{"formula": "SrPdAgGe2", "sg": "#119", "case": "substitutional In on the Pd site, 1 in every 5 substituted", "xc": "HSE12", "DOS near E_F (about ±0.4 eV) [states/eV per atom]": 0.303}